Simulation summary

With r2SCAN+rVV10, we obtain for a t-Hf0.5Zr0.5O2 (100) slab in vacuum (P42/nmc, 8 cation layers) (Miller indices referred to a 3.6 × 3.6 × 5.2 Å cell, alternating Hf and Zr planes, 1 H2O adsorbed per 37 Å² cell on each surface) (remark: not checked against measurements; it may have no barrier to the lower form; sensitive to the arrangement of H; only metastable) an effective coordination number in cation layer 7, counted from the surface with the higher vacuum level of 7.0 and an effective coordination number in cation layer 8, counted from the surface with the higher vacuum level of 5.9.
With r2SCAN+rVV10, we obtain for a polar o-phase (Pca21) ZrO2 (101) film with 8 layers of metal ions and vacuum on both sides (polar axis: c, supercell: 1×2, negative-to-positive face transfer: 1 O²⁻ per 74 Å²) (remark: not checked against measurements) an effective coordination number (ECN) in cation layer 7, counting from the positively polarised face of 6.2 and an effective coordination number (ECN) in cation layer 8, counting from the positively polarised face of 5.0.